DFT results

Calculations on a dangling bond of Si3≡Si• type near the Si(001)/Al$_{2}$O$_{3}$ interface (0.5 Å into the Si from interface 2, the lower (001) face of Si against Al2O3, total charge -1, reaction: Si-H + H in a bond of the channel → bare Si + H2) with hybrid DFT (HSE06) (remark: one path at one site in one model; the bonds that change differ from those named; this method missed its lab check) yield an energy of the initial state relative to the neutral dangling bond alone, H2 in the gas and an electron at the conduction edge of Si of -0.29 eV, an energy of the transition state relative to the neutral dangling bond alone, H2 in the gas and an electron at the conduction edge of Si of 0.83 eV and an energy of the final state relative to the neutral dangling bond alone, H2 in the gas and an electron at the conduction edge of Si of -0.19 eV.